Computed values

Task: estimate the optB86b-vdW result for CdGeO₃ in R3̄c.
Answer: calculated smallest direct gap 1.201 eV

Q: What does B1WC give for SrBi₂S₄ in Cmcm?
A: The calculated smallest direct gap is 1.632 eV.

Task: estimate the AM05 result for CaAg₂SnS₄ in I222 (remark: doubtful: the gap is so narrow that the bands may be crossed or inverted).
Answer: calculated smallest direct gap 0.646 eV

Task: estimate the DFT-HSE06 result for MgHgZnTe₃ in Imm2 (shear strain of +3.6% between the [010] and [001] directions).
Answer: calculated smallest direct gap 1.440 eV, hole mass (harmonic mean over directions) 0.263 m_e, energy relative to the unstrained cell 2.968 meV/atom and shear stress 0.806 GPa

Q: What does GW (G₀W₀@r2SCAN) give for In₇Te₁₀ in R32?
A: The calculated smallest direct gap is 1.958 eV.

Q: What does HSE06+D3 give for C₆H₁₈AlCl₃N₂ in Pnma (uniaxial [100] strain of +2%)?
A: The calculated smallest direct gap is 7.408 eV, the energy relative to the unstrained cell is -0.087 meV/atom and the uniaxial stress, positive in tension is 0.130 GPa.

Q: What does DFT-HSE06 give for HfSn₂ZrS₈ in C2/m?
A: The calculated smallest direct gap is 1.238 eV.

Task: estimate the DFT-HSE06 result for CdHg₂ZnTe₄ in I4̄ ((001) biaxial strain, ε = +1.6%).
Answer: calculated smallest direct gap 0.702 eV, energy relative to the unstrained cell 2.345 meV/atom and mean in-plane stress, positive in tension 0.727 GPa

Q: What does HSE06+D3(BJ) give for C₁₃H₆Se₁₂ in P1̄ (in the C₁₃H₆S₁₂ lattice) (remark: doubtful)?
A: The calculated smallest direct gap is 1.170 eV.

Task: estimate the WC result for CdZnS₂ in P3m1.
Answer: calculated smallest direct gap 1.177 eV

Q: What does DFT-HSE06 give for a sheet of YTeCl (on the lattice of BiTeCl)?
A: The calculated smallest direct gap is 3.334 eV.

Q: What does DFT-HSE06 give for TiMnO₄ in P2₁/c?
A: The calculated smallest direct gap is 2.159 eV and the largest spin moment on one atom is 2.893 μB.